Computed values

thermal ALD of Rh on Rh(111) from [RhCl(PF3)2]2, then SiH4, doses: 10 Pa for 2 s then 100 Pa for 10 s, with 5 s purges by a mean-field microkinetic model on RPBE//rev-vdW-DF2 (worse than guessing on published processes) (remark: this model missed its lab check; some by-products' volatility is assumed; unlimited, CVD-like growth from an endless supply of gas; growth counts as unlimited only by its amount, and may be saturated) → net Rh atom uptake per ALD cycle at 300 °C 39 atoms/nm²